## CsFS2Th (P2_1/m), (010) surface, 4.2-Å-thick slab
v2-sregTM results
valence band maximum below the vacuum level: 4.92 eV

## AsCaMg2Sb (P3m1), (11-20) surface, 6.7-Å-thick slab
HSEsol results
valence band maximum below the vacuum level: 4.85 eV

## Ag2GaInSe2Te2 (C2), (100) surface, 15.6-Å-thick slab
HSEsol results
valence band maximum below the vacuum level: 5.84 eV

## Pt3Se7TeTi (Cm), free-standing 2D crystal, thickness 1 layer
TASK results
remark: doubtful
valence band maximum below the vacuum level: 5.64 eV

## HgGeSe (P21/m), (010) surface, 4.0 Å film
DFT-PBEsol results
valence band maximum below the vacuum level: 4.96 eV

## AlNbO7Sc2 (Cm), (010) surface, 4.4-Å-thick slab
r2SCAN+rVV10 results
valence band maximum below the vacuum level: 5.83 eV

## Br6GePb2 (P-31m), free-standing 2D crystal, thickness 1 layer
HSE03 results
valence band maximum below the vacuum level: 7.17 eV

## Ga3N2P (C2), (100) surface, 10.1-Å-thick slab
DFT-HSE06 results
valence band maximum below the vacuum level: 6.17 eV